Calculated properties

| formula | space group | system | method | remark | result |
|---|---|---|---|---|---|
| RhNi3Se8 | P-3m1, no. 164 | - | r2SCAN+D3(BJ) | - | computed band gap 0.00 eV |
| AgIn3 | P-6m2, no. 187 | (11-20)-oriented surface, 6.5 Å thick layer | r2SCAN+D3(BJ) | doubtful: the cells may differ in a second way, such as a distortion that only some of them made, so their differences needn't come from the stated change | surface energy γ 0.55 J m⁻² |